Computed values

Calculations on the (20-1) face of monoclinic GaZr6N3 [P2_1/m] with r2SCAN meta-GGA yield a work function Φ of 4.04 eV.
Calculations on the (31-1) face of monoclinic La2Ir2Si [C2/c] with r2SCAN meta-GGA yield a work function Φ of 3.11 eV.